At the r2SCAN+rVV10 with HSE06 band edges level, Rh on As's site in monoclinic As2Se3 [P21/c] (on the 4e site with 3 Se neighbours at a mean 2.42 Å) (remark: such peaks were too low in GaN) shows an emission peak if radiative (hole capture at charge -1) of 1.17 eV.